Computed values

HSE06 on r²SCAN geometries predicts that rhombohedral InGaZnO4 (R3m) with Sn substituting for 11.1% of the Zn (1.4×10²¹ dopants per cm³) (Ga/Zn layer-ordered crystal, periodic neutral dopants, pristine r2SCAN cell, no SOC) (remark: not checked against measurements; its carriers just fill a band of the ordered array, and might be free in a random alloy) has a calculated doping-induced change in the separation of the host-like conduction and valence band edges of -0.452 eV and a calculated occupied–unoccupied gap of the doped cell on the sampled k-grid of 0.693 eV.
r2SCAN meta-GGA predicts that ZnO (P63mc) at a doping level of 2.6×10²¹ cm⁻³ (6.25% substitution of Zn by In) (periodically repeated neutral dopants, lattice constants fixed at the undoped r2SCAN values, no SOC) (remark: the same calculation in HSE06 missed its lab check) has a calculated doping-induced change in the separation of the host-like conduction and valence band edges of -0.300 eV.